{"compound": "orthorhombic CsPbCuF6", "space_group": "Imma, orthorhombic", "method": "DFT-r2SCAN", "conduction-band density-of-states effective mass [m_e]": 6.2, "electron effective density of states (Nc) at 300 K [cm⁻³]": 3.9e+20, "ΔE to next CB (same spin) [eV]": 0.00, "effective mass of holes [m_e]": 2.0, "valence-band density-of-states effective mass [m_e]": 2.7, "effective density of states at the valence band edge at 300 K [cm⁻³]": 1.1e+20}
{"compound": "trigonal BaGaBi", "space_group": "P3m1, trigonal", "method": "r²SCAN+rVV10", "conduction-band density-of-states effective mass [m_e]": 0.30, "electron effective density of states (Nc) at 300 K [cm⁻³]": 4.2e+18, "energy separation to the next conduction band [eV]": 1.79, "effective mass of holes [m_e]": 0.29, "valence-band density-of-states effective mass [m_e]": 1.7, "effective density of states at the valence band edge at 300 K [cm⁻³]": 5.7e+19}
{"compound": "orthorhombic CaNiPdO4", "space_group": "Imma, orthorhombic", "method": "r²SCAN+U", "conduction-band density-of-states effective mass [m_e]": 4.6, "electron effective density of states (Nc) at 300 K [cm⁻³]": 2.4e+20, "ΔE to next CB (same spin) [eV]": 0.00, "effective mass of holes [m_e]": 2.1, "valence-band density-of-states effective mass [m_e]": 7.6, "effective density of states at the valence band edge at 300 K [cm⁻³]": 5.2e+20}
{"compound": "monoclinic In2HfI4Br2", "space_group": "C2/m, monoclinic", "method": "r²SCAN+rVV10", "conduction-band density-of-states effective mass [m_e]": 1.8, "electron effective density of states (Nc) at 300 K [cm⁻³]": 5.9e+19, "energy separation to the next conduction band [eV]": 0.32, "effective mass of holes [m_e]": 0.83, "valence-band density-of-states effective mass [m_e]": 1.4, "effective density of states at the valence band edge at 300 K [cm⁻³]": 4.1e+19}
{"compound": "orthorhombic Y2Mo3O12 (yttrium molybdate)", "space_group": "Pba2, orthorhombic", "method": "DFT-r2SCAN", "conduction-band density-of-states effective mass [m_e]": 2.5, "electron effective density of states (Nc) at 300 K [cm⁻³]": 1e+20, "energy separation to the next conduction band [eV]": 0.03, "valence-band density-of-states effective mass [m_e]": 23, "effective density of states at the valence band edge at 300 K [cm⁻³]": 2.9e+21, "energy offset between the first and second valence bands [eV]": 0.00}
{"compound": "AgAlSeS", "space_group": "I212121", "method": "DFT-r2SCAN", "conduction-band density-of-states effective mass [m_e]": 0.21, "electron effective density of states (Nc) at 300 K [cm⁻³]": 2.5e+18, "energy separation to the next conduction band [eV]": 0.91, "effective mass of holes [m_e]": 1.5, "valence-band density-of-states effective mass [m_e]": 2.2, "effective density of states at the valence band edge at 300 K [cm⁻³]": 8.2e+19}
{"compound": "tetragonal RbLa2Ti2NbO10", "space_group": "P4mm, tetragonal", "method": "DFT-r2SCAN", "conduction-band density-of-states effective mass [m_e]": 1.1, "electron effective density of states (Nc) at 300 K [cm⁻³]": 2.9e+19, "energy separation to the next conduction band [eV]": 0.32, "effective mass of holes [m_e]": 3.8, "valence-band density-of-states effective mass [m_e]": 11, "effective density of states at the valence band edge at 300 K [cm⁻³]": 9.7e+20}
{"compound": "RbLi2SeCl", "space_group": "I4mm", "method": "r²SCAN+rVV10", "conduction-band density-of-states effective mass [m_e]": 0.41, "electron effective density of states (Nc) at 300 K [cm⁻³]": 6.6e+18, "energy separation to the next conduction band [eV]": 1.46, "effective mass of holes [m_e]": 1.8, "valence-band density-of-states effective mass [m_e]": 8.7, "effective density of states at the valence band edge at 300 K [cm⁻³]": 6.4e+20}
{"compound": "orthorhombic CsAu2SbSe4", "space_group": "I222, orthorhombic", "method": "r²SCAN+rVV10", "conduction-band density-of-states effective mass [m_e]": 0.82, "electron effective density of states (Nc) at 300 K [cm⁻³]": 1.9e+19, "energy separation to the next conduction band [eV]": 1.20, "effective mass of holes [m_e]": 0.77, "valence-band density-of-states effective mass [m_e]": 0.93, "effective density of states at the valence band edge at 300 K [cm⁻³]": 2.2e+19}
{"compound": "trigonal TiCl3 (titanous chloride)", "space_group": "P31, trigonal", "method": "r²SCAN+U+rVV10", "conduction-band density-of-states effective mass [m_e]": 14, "electron effective density of states (Nc) at 300 K [cm⁻³]": 1.3e+21, "ΔE to next CB (same spin) [eV]": 0.00, "opposite-spin CB edge relative to the overall CB minimum [eV]": 0.00, "valence-band density-of-states effective mass [m_e]": 24, "effective density of states at the valence band edge at 300 K [cm⁻³]": 3e+21}
{"compound": "monoclinic Sr2ErMoO6", "space_group": "P21/c, monoclinic", "method": "r²SCAN+U", "conduction-band density-of-states effective mass [m_e]": 1.0, "electron effective density of states (Nc) at 300 K [cm⁻³]": 2.6e+19, "ΔE to next CB (same spin) [eV]": 0.00, "opposite-spin CB edge relative to the overall CB minimum [eV]": 0.54, "effective mass of holes [m_e]": 3.9, "valence-band density-of-states effective mass [m_e]": 3.3}
{"compound": "triclinic Ti2VO3(PO4)", "space_group": "P1, triclinic", "method": "r²SCAN+U", "conduction-band density-of-states effective mass [m_e]": 9.7, "electron effective density of states (Nc) at 300 K [cm⁻³]": 7.5e+20, "ΔE to next CB (same spin) [eV]": 0.01, "valence-band density-of-states effective mass [m_e]": 30, "effective density of states at the valence band edge at 300 K [cm⁻³]": 4.1e+21, "energy separation to the next valence band of the same spin [eV]": 0.25}